{"compound": "Fe2CoAg (110) surface", "space_group": "Pmmm", "system": "film thickness 4.3 Å", "method": "PBE", "mean nearest-neighbour distance [Å]": 2.416, "geometric slab thickness excluding atomic radii [Å]": 3.047, "minimum interatomic distance [Å]": 2.306}
{"compound": "Ga3P2As", "space_group": "Imm2", "method": "PBEsol", "cell volume per atom [A^3/atom]": 20.9}
{"compound": "Hf2ZrS6", "space_group": "C2/m", "system": "isolated sheet, 2-layer slab", "method": "PBE+D3(BJ)", "remark": "doubtful", "electron effective mass [mₑ]": 0.46}
{"compound": "α-quartz SiO2", "space_group": "P3121", "system": "Ga substituting for Si, 1 in 9", "method": "PBE", "substitution energy E_sub [eV]": 5.61}
{"compound": "Lu2AlGaO6", "space_group": "R3", "method": "r2SCAN", "electron effective mass [mₑ]": 0.41}
{"compound": "ScCd3 (0001) surface", "space_group": "P63/mmc", "system": "film thickness 4.9 Å", "method": "PBEsol", "remark": "doubtful: it includes the strain energy of another functional's geometry", "surface energy per unit area [J m-2]": 0.96}
{"compound": "TiMo3Te8", "space_group": "Pm", "method": "r²SCAN+rVV10", "N(E) within ~0.4 eV of E_F [states/eV per atom]": 0.401}
{"compound": "WSSe", "space_group": "Pm", "method": "r²SCAN+rVV10", "a [Å]": 5.604, "b lattice parameter [Å]": 3.238, "lattice parameter c [Å]": 12.87, "crystallographic density D_x [g/cm3]": 8.386, "mean nearest-neighbour distance [Å]": 2.449, "conventional-cell β [°]": 90.00}
{"compound": "YTeF", "space_group": "P4/nmm", "method": "PBEsol", "E_f [eV/atom]": -2.59}
{"compound": "TaNbC2", "space_group": "P4/mmm", "system": "(110) surface, 4.5 Å film", "method": "PBEsol", "E_vac − E_F [eV]": 3.43}
{"compound": "thallium metavanadate (TlVO3)", "space_group": "R-3", "method": "PBEsol", "cell volume per atom [A^3/atom]": 24.1}
{"compound": "InTe", "space_group": "P-6m2", "system": "sheet, 1 layer", "method": "LDA (VWN)", "harmonic mean of the directional hole effective masses [mₑ]": 3.565}